Computed values

We ran r2SCAN meta-GGA on an O atom (bonded to 1 In, 1 Ga and 1 Zn; 2.60 Å from the defect) at interstitial H (charge -1; as H on metal; nearest metals In at 1.8 Å, Zn at 2.0 Å, In at 2.6 Å, Ga at 3.0 Å and Ga at 3.2 Å) in amorphous In-Ga-Zn oxide (In:Ga:Zn = 4:1:1) (remark: such values missed their lab check; a learned potential made the glass; usually not the lowest form at this charge) and found that its quadrupole coupling C_Q of ¹⁷O is 5.91 MHz and its field-gradient asymmetry η is 0.37. When a C atom (in CF2; bonded to 2 F, and to N of the surface) of reacted CF4 (split into CF2 (on N) and 2 × F (on Si)) on pristine (0001) facet of β-phase Si3N4 (coverage 0.67 × 10¹⁴ cm⁻²) is calculated with PBEsol ΔSCF on r²SCAN+rVV10 geometries (remark: not checked against measurements; the surface is metastable, as it has a lower form; other products may be lower; less sure, as electrons probably drifted into a level that the hole pulls down), the core-level C 1s binding-energy shift (relative to C bonded to 4 F in gaseous CF4) is -5.31 eV. We ran r2SCAN meta-GGA on a Ga atom (bonded to 4 O; 3.11 Å from the defect) at interstitial H (charge -1; as a hydroxyl; nearest metals Ga at 2.4 Å, Zn at 2.5 Å, Zn at 3.1 Å, Ga at 3.1 Å and Zn at 3.2 Å) in amorphous GaZnO_x (Ga/Zn = 2/1) (remark: not checked against measurements; a learned potential made the glass; it may ionize in a larger cell; metals trap two of the electrons; without the cell's charged background, about 0.2 eV higher per unit of positive charge; with the core hole its sign may differ) and found that its initial-state Ga 1s binding-energy shift (relative to its element's mean in the defect-free film) is 0.14 eV and its initial-state Ga 1s binding-energy shift (relative to the same atom without the defect) is 0.07 eV. We ran LAK ΔSCF on r²SCAN geometries on a Ga atom (with a share of the trapped electrons; neighbours O at 1.87, 1.95 and 1.97 Å; nearest metal Ga at 2.42 Å; 1.6 Å from the defect) at an O vacancy (charge 0; the missing O was bonded to 3 Ga; nearest metals Ga at 1.4 Å, Ga at 1.6 Å, Ga at 2.3 Å, In at 3.2 Å and In at 3.7 Å) in amorphous InGaO_x (In/Ga = 1/2) (remark: not checked against measurements; a learned potential made the glass; includes a lasting rearrangement of the glass) and found that its core-level Ga 2p binding-energy shift (relative to its element's mean in the defect-free film) is -0.18 eV. We ran optB86b-vdW on r²SCAN geometries on vacancy-mediated migration of Ga in cubic Al in Fm-3m, no. 225 (Al-site substitutional–vacancy pair, vacancy also on the Al site) (remark: not checked against measurements) and found that its migration barrier (in all three dimensions) is 0.57 eV, its top of the highest hop in which the guest moves (above the lowest guest-vacancy pair) is 0.32 eV and its solute-vacancy binding energy (positive if they attract) is 0.07 eV. When interstitial O near the SiO2/Al0.25Ga0.75N interfaces on both polar faces (0.3 Å into the amorphous SiO2 from interface 2, the N face, (000-1), of Al0.25Ga0.75N against SiO2, bonded to 1 Ga + 1 O + 1 Si at charge +2, bonded to 1 Ga + 1 Si at charge -2) is calculated with HSE06 hybrid DFT (remark: one site in one model; shallow levels aren't counted; the defect moves or rebonds away from this site; its depth differs with its charge), the stable charge with the Fermi level at the VBM of Al0.25Ga0.75N is 1 e and the stable charge with the Fermi level at the CBM of Al0.25Ga0.75N is -2 e. We ran DD-r²SCAN on a Cr-for-Ga substitution in 3C-GaP (global-minimum configuration found for each charge state) (remark: not checked against measurements) and found that its relaxation volume (charge -1, Fermi level at the valence band top) is 2.8 Å³, its relaxation volume (charge -1, Fermi level at the conduction band bottom) is 5.6 Å³, its slope of the formation energy with tensile biaxial strain in the (001) plane (charge -1, Fermi level at the valence band top, minimum over orientations) is -82 meV/%, its slope of the formation energy with tensile biaxial strain in the (001) plane (charge -1, Fermi level at the valence band top, maximum over orientations) is 14 meV/%, its slope of the formation energy with tensile strain under uniaxial stress along [110] (charge -1, Fermi level at the valence band top, minimum over orientations) is -40 meV/% and its slope of the formation energy with tensile strain under uniaxial stress along [110] (charge -1, Fermi level at the valence band top, maximum over orientations) is 7 meV/%. When Ca on Ga's site next to Sn on Ga's site in beta-Ga2O3 in C2/m (charge 0, on the Ga site with 6 O at 1.94 to 2.07 Å, atom: Ca with 6 O at 2.14 to 2.35 Å, part of the defect) is calculated with PBEsol ΔSCF on r²SCAN geometries (remark: such values missed their lab check, which had only other elements), the core-level Ca 2p binding-energy shift (relative to Ca on Ga's site at charge -1) is 0.42 eV. We ran transition-state theory with Eckart tunneling on PBE0-D3(BJ)//ωB97X-D3(BJ) on the gas-phase abstraction AlH(CH3)2 + CF3 → AlH(CH2)(CH3) + CHF3 and found that its log10 of the rate constant in cm³ molecule⁻¹ s⁻¹ (100 °C, high-pressure limit) is -17.3, its log10 of the rate constant in cm³ molecule⁻¹ s⁻¹ (200 °C, high-pressure limit) is -16.8, its log10 of the rate constant in cm³ molecule⁻¹ s⁻¹ (300 °C, high-pressure limit) is -16.3 and its log10 of the rate constant in cm³ molecule⁻¹ s⁻¹ (400 °C, high-pressure limit) is -16.0. We ran HSE06 hybrid DFT on an As vacancy near the interface of pseudomorphic In0.5Ga0.5P on GaAs(001) (2.1 Å into the GaAs from interface 1, at a site bonded to 4 Ga) (remark: one site in one model; a metastable level; this method missed its lab check) and found that its transition level above valence band of GaAs (+3/+2) is 0.07 eV, its transition level below conduction band of GaAs (+3/+2) is 1.18 eV, its transition level above valence band of In0.5Ga0.5P (+3/+2) is 0.42 eV, its transition level below conduction band of In0.5Ga0.5P (+3/+2) is 1.33 eV, its transition level above valence band of GaAs (+1/0) is 0.76 eV and its transition level below conduction band of GaAs (+1/0) is 0.48 eV. When O diffusion along the coincidence interface of Ru(0001) with N-terminated TiN(111) (matched at 16:13 surface cells, rotated by 13.9°, TiN strained by 0.3% and 0.3%) is calculated with DFT (PBEsol) (remark: the same calculation in r2SCAN missed its lab check; an idealized interface; some host atoms leave their sites in the lowest form), the migration barrier of the interstitial O (along [2-1-10]) is 2.18 eV and the migration barrier of the interstitial O (along [01-10]) is 2.18 eV. We ran PBEsol on r²SCAN geometries on a Re-for-Al substitution in cubic AlOs in Pm-3m, no. 221 (element-rich limits at μi = μi(pure element) or where a vacancy formation energy reaches zero, other compounds neglected) (remark: not checked against measurements) and found that its solution energy (Os-rich, Re from bulk Re) is 0.26 eV and its solution energy (Al-rich, Re from bulk Re) is 0.97 eV. When a surface Hf atom (bonded to 6 O, and to F of the adsorbate; 1.6 Å below the adsorbate-free surface's top heavy atom) beside intact adsorbed CF2 on HfO2(-111) (monoclinic, hydroxylated, 2.3 terminal OH nm⁻² + 2.3 bridging OH nm⁻²) (coverage 0.76 × 10¹⁴ cm⁻²) is calculated with HSE06 ΔSCF on r²SCAN+rVV10 geometries (remark: its lab check passed, but had no case like this; at best metastable, as a reacted form is lower; a bond of the surface opens; less sure for a transition metal in a compound), the core-level Hf 4f7/2 binding-energy shift (relative to the substrate's own line) is 0.42 eV. We ran PBEsol on HSE06 geometries on Ca on Al's site next to interstitial Cu in alpha-Al2O3 in R-3c (charge -1, spin 1/2, about C3 symmetry) (remark: this charge is never the stable one) and found that its net spin on all the Al atoms is 0.31 electrons, its net spin on all the Ca atoms is 0.00 electrons, its net spin on all the Cu atoms is 0.19 electrons and its net spin on all the O atoms is 0.49 electrons. When gaseous BMe2(Me-amd) (name: (N,N'-dimethylacetamidinato)dimethylborane) is calculated with ωB97X-D3(BJ), the B-C distance (center to ligand) is 1.604 Å, the B-N distance (center to ligand) is 1.619 Å, the C-B-C angle is 118 degrees, the smallest C-B-N angle is 113 degrees, the largest C-B-N angle is 114 degrees and the N-B-N angle is 79 degrees. When the etch step (*O)SiF3 + HF(g) + NH3(g) → *OH + NH3(g) + SiF4(g) (HF breaking the last Si-O back bond, with NH3 as the proton's relay; once the site has reacted with 2 HF) on α-cristobalite SiO2(101) with 4.9 F per nm² (1.63 nm² cell) is calculated with r²SCAN+rVV10 (remark: the saddle covers only a later part of the step), the zero-point correction to the activation barrier (from the start of the path) is -0.04 eV and the zero-point correction to the transition-state energy (relative to the separated reactants) is 0.25 eV.